DFT results

PBEsol on HSE06 geometries run on 4H-silicon carbide, complex of magnesium at the silicon position and sulfur at the carbon position (MgSi–SC), 4H polytype, charge +1, spin 1/2, on the quasi-cubic site of C and the quasi-cubic site of Si, about C1 symmetry, nucleus: Si with 4 C at 1.85 to 1.90 Å, 1.85 Å from the atom with the most spin (remark: the isotropic part lacks core polarization) finished: isotropic ²⁹Si hyperfine coupling a = 14.4 MHz, axial ²⁹Si hyperfine coupling b (A∥ = a + 2b) = 0.13 MHz